Calculated properties

Calculations on GaNiSrGe₂ [I4mm] with HSE06 yield a density of states within about 0.2 eV of the Fermi level of 0.251 states/eV per atom.

With PBEsol, we obtain for CsRbZnSe [F-43m] a formation energy of -0.50 eV/atom.

Calculations on WMo2 [Cmme] (on the lattice of NbMo2) with r2SCAN yield a mean distance to the nearest neighbour of 2.764 Å and a mean distance from the W site to its 14 nearest neighbours of 2.955 Å.

With HISS, we obtain for Ti₃Se₂S₄ [C2/m] (remark: doubtful) a calculated band gap of 0.74 eV.

With r2SCAN+SOC, we obtain for Mg₃HgTe₃Se [Pm] (remark: doubtful: it includes the strain energy of another functional's geometry) an energy of mixing from HgMg3Te4 and HgMg3Se4 in the Amm2 structure of 15.85 meV/atom.

With LDA, we obtain for Cu₂CaSiTe₄ [I-42m] (remark: without LO-TO splitting) a highest zone-center phonon of 356 cm-1.

With PBEsol, we obtain for LiNa₂P [P6₃/mmc] a volume of 19.9 Å³/atom.

Calculations on Cu2GaBiO6 [R3] with PBEsol yield a calculated band gap of 0.00 eV.